Computed values

1. monoclinic Nb5Ta2Zr5O5N15 [Cm, no. 8]: r2SCAN with the gap of HSE06, with independent particles imaginary part of the film's refractive index at 248 nm 1.63, index of refraction of the film at 248 nm 2.82
2. trigonal BiLi6Te2 [P-3m1, no. 164]: r2SCAN+D4, with independent particles imaginary part of the film's refractive index at 248 nm 1.76, index of refraction of the film at 248 nm 3.01
3. AgInTe2 [I-42d]: r2SCAN+rVV10 with the gap of HSE06, with independent particles imaginary part of the film's refractive index at 248 nm 2.06, index of refraction of the film at 248 nm 2.75
4. tetragonal Bi2Ba3O6 [I4/mmm, no. 139]: r2SCAN with the gap of HSE06, with independent particles imaginary part of the film's refractive index at 248 nm 0.82, index of refraction of the film at 248 nm 2.32